With r²SCAN+D3(BJ), we obtain for a sheet of Ga4TeSeS2 (remark: doubtful) an ionization potential of 5.5 eV.

Calculations on a freestanding sheet of ScTeCl (-2% uniaxial strain along the shortest lattice vector) with LDA yield an ionization potential of 7.1 eV.

With HSE06, we obtain for a freestanding sheet of MgZnAsCl (remark: doubtful) an ionization potential of 5.1 eV.

Calculations on a freestanding sheet of ordered In0.75Ga0.25Se0.75S0.25 (both in-plane lattice constants changed by -1.5%) with GGA-PBE (remark: doubtful) yield an ionization potential of 6.0 eV.